Relaxed structures from a DFT study of Mg at the coincidence interface of Cu(111) with Al-terminated wurtzite AlN(0001)

They can include metastable forms and reference structures, such as a clean host or a free molecule. Learned potentials proposed many of the starting structures, and made any amorphous part.

A slab (Al36Cu90MgN36), relaxed in r2SCAN with the first 31 atoms held:
163
Lattice="8.849 2.1896 0 -6.3207 6.5687 0 0 0 35.53" pbc="T T F"
Al -0.415 1.694 14.159
Al 2.531 2.423 14.184
Al 5.483 3.157 14.184
Al -2.521 3.886 14.184
Al 0.422 4.619 14.184
Al 3.371 5.346 14.184
Al -4.636 6.073 14.159
Al -1.685 6.801 14.184
Al 1.267 7.539 14.159
N 2.531 8.751 14.692
N -2.099 2.185 14.769
N 0.847 2.913 14.765
N 3.795 3.642 14.85
N 1.684 5.836 14.769
N 4.637 6.56 14.765
N -3.369 7.286 14.769
N -0.42 8.023 14.765
N -1.261 5.102 14.871
Cu 2.531 8.751 16.649
Cu 6.308 2.038 16.653
Cu -1.423 2.163 16.673
Cu 3.805 2.225 16.668
Cu 1.149 2.268 16.653
Cu -0.071 4.347 16.747
Cu 2.562 4.343 16.668
Cu -2.511 4.448 16.747
Cu 5.018 4.36 16.668
Cu 1.365 6.431 16.673
Cu -1.203 6.511 16.747
Cu 3.928 6.621 16.653
Cu -3.726 6.712 16.673
Al 0.844 2.911 6.503
Al 3.795 3.642 6.502
Al -1.261 5.102 6.501
Al 4.637 6.563 6.504
Al -0.417 8.02 6.504
Al 2.531 8.75 6.512
Al 6.747 4.372 6.876
Al 1.688 5.833 6.878
Al -3.37 7.29 6.875
N -0.397 1.69 7.236
N 2.526 2.446 7.229
N 5.466 3.141 7.228
N -2.531 3.906 7.229
N 0.409 4.601 7.23
N 3.394 5.339 7.23
N -4.648 6.059 7.237
N -1.663 6.799 7.229
N 1.26 7.555 7.238
Al -0.396 1.69 9.165
Al 2.526 2.448 9.156
Al 5.464 3.139 9.156
Al -2.532 3.908 9.155
Al 0.408 4.598 9.157
Al 3.396 5.338 9.158
Al -4.649 6.058 9.166
Al -1.66 6.799 9.156
Al 1.26 7.557 9.166
N 6.742 4.373 9.715
N 1.688 5.829 9.716
N -3.366 7.293 9.716
N 0.849 2.914 9.765
N 3.795 3.642 9.761
N -1.261 5.102 9.761
N 4.638 6.557 9.766
N -0.422 8.023 9.766
N 2.531 8.751 9.763
Al 0.849 2.914 11.678
Al 3.795 3.642 11.669
Al 6.743 4.375 11.657
Al -1.261 5.102 11.669
Al 1.686 5.829 11.659
Al 4.638 6.558 11.679
Al -3.365 7.291 11.658
Al -0.422 8.023 11.678
Al 2.531 8.751 11.676
N -0.423 1.702 12.238
N -4.625 6.075 12.238
N 1.264 7.528 12.237
N 2.539 2.424 12.262
N 5.478 3.163 12.262
N -2.521 3.887 12.264
N 0.421 4.618 12.264
N 3.369 5.339 12.262
N -1.684 6.8 12.264
Cu 5.038 1.442 18.732
Cu -0.023 1.45 18.684
Cu 2.498 1.489 18.714
Cu 3.794 3.64 18.739
Cu 6.305 3.592 18.713
Cu 1.268 3.66 18.731
Cu -5.043 5.85 18.684
Cu 2.578 5.837 18.714
Cu 5.075 5.816 18.73
Cu 1.277 7.997 18.684
Cu -1.275 3.616 18.765
Cu 0.027 5.83 18.766
Cu -2.542 5.851 18.765
Cu 1.256 0.717 20.779
Cu -2.535 2.89 20.805
Cu 0.002 2.899 20.799
Cu 2.525 2.907 20.807
Cu 5.052 2.9 20.806
Cu 7.583 2.895 20.777
Cu -3.798 5.091 20.798
Cu -1.266 5.092 20.808
Cu 1.275 5.095 20.806
Cu 3.795 5.092 20.807
Cu -2.538 7.292 20.806
Cu -0.001 7.287 20.798
Cu 2.533 7.286 20.778
Cu -1.273 2.154 22.847
Cu -3.81 6.554 22.847
Cu 1.268 6.551 22.848
Cu 2.52 8.736 22.847
Cu 1.255 2.17 22.862
Cu 3.784 2.168 22.876
Cu 6.312 2.164 22.863
Cu -2.537 4.354 22.86
Cu -0.005 4.356 22.861
Cu 2.523 4.356 22.876
Cu 5.048 4.355 22.875
Cu -1.272 6.547 22.861
Cu 3.789 6.547 22.863
Cu -0.012 1.433 24.922
Cu 2.508 1.446 24.93
Cu 5.043 1.427 24.943
Cu -1.275 3.602 24.904
Cu 1.244 3.635 24.944
Cu 3.781 3.628 24.943
Cu 6.306 3.617 24.931
Cu -5.074 5.821 24.922
Cu -2.563 5.83 24.904
Cu 0.011 5.831 24.905
Cu 2.529 5.821 24.931
Cu 5.056 5.822 24.944
Cu 1.258 8.011 24.922
Cu 1.252 0.689 26.99
Cu -2.563 2.853 27.003
Cu 0.016 2.858 27.001
Cu 2.512 2.901 27.001
Cu 5.034 2.887 27
Cu 7.58 2.902 26.99
Cu -3.855 5.072 27.001
Mg -1.28 5.083 27.046
Cu 1.293 5.085 27.003
Cu 3.785 5.077 27
Cu -2.569 7.308 27.002
Cu -0.001 7.317 27
Cu 2.498 7.274 26.99
Cu 1.261 2.145 29.045
Cu -1.275 2.178 29.035
Cu 6.312 2.179 29.045
Cu -3.794 6.526 29.035
Cu 1.229 6.534 29.035
Cu 3.757 6.536 29.044
Cu 2.513 8.729 29.034
Cu 3.777 2.168 29.054
Cu -2.57 4.335 29.138
Cu 0.009 4.333 29.138
Cu 2.519 4.345 29.054
Cu 5.034 4.346 29.053
Cu -1.279 6.57 29.139
